According to r²SCAN, molybdenum disilicide (MoSi2) [No. 180] (C40 crystal, shear plane (0001), shear direction [-12-10], cell otherwise free to relax) (remark: treated as a metal, though r2SCAN gives it a small gap) has a modulus of rigidity at low strain of 157 GPa.
According to r²SCAN, cadmium telluride (CdTe) [No. 216] (under (110)[1-10] shear, all other stress components relaxed) has a modulus of rigidity at low strain of 8.5 GPa.